DFT results

## 2H-WS2 (space group P6_3/mmc), Ca at the W position
DD-RSH-CAM results
nearest-neighbour Ca–S distance, charge state 0: 2.57 Å
off-center displacement of Ca (charge state 0): 0.00 Å
nearest-neighbour Ca–S distance, charge state -1: 2.56 Å
off-center displacement of Ca (charge state -1): 0.01 Å

## 2H-MoS2, Ca at the Mo position
HSE results
nearest-neighbour Ca–S distance, charge state 0: 2.58 Å
off-center displacement of Ca (charge state 0): 0.00 Å
nearest-neighbour Ca–S distance, charge state -1: 2.58 Å
off-center displacement of Ca (charge state -1): 0.02 Å